Calculated properties

| compound | space group | functional | avg. NN distance at the Hf site (10 neighbors) [angstrom] |
|---|---|---|---|
| WHfSi₄ | C2/m | PBE | 2.769 |